Crystal  System  Functional  Remark  Result
methylated amorphous SiO2 (a model of SiOCH), with 2.8 Si-CH3 and 1.4 OH per nm², carrying the product of Ru(chd)(CO)3 → Ru(chd)(CO)2* + CO  reaction Ru(chd)(CO)2* + H2 → RuH(CO)2(chd·H)* (and then RuC8H10O2 leaves to the gas), in-plane cell area 1.45 nm²  HSE06-D3(BJ)//r²SCAN+rVV10  not checked against measurements; one patch of a glass that a learned potential made; the slab may have a lower form  activation energy from the adsorbed state 0.35 eV; transition-state energy relative to the separated reactants 0.24 eV; largest E$_a$ from a path minimum 0.68 eV; reaction energy from the separated reactants to the adsorbed products -0.69 eV; reaction energy to the fully separated products, referenced to the separated reactants 0.04 eV; desorption energy of the gaseous by-product 0.73 eV
2×1 reconstruction of the clean Si(001) surface  reaction Ge2H6(g) → Ge2H5* + H* (dissociative adsorption) at the two atoms of one dimer (bare Si and bare Si), in-plane supercell area 2.36 nm²  r²SCAN+rVV10  this method missed its lab check on barriers  activation barrier relative to the adsorbed state 0.29 eV; transition-state energy relative to the separated reactants -0.42 eV; activation energy for the back reaction 2.36 eV; overall energy barrier (largest rise from any state to a later one) 0.29 eV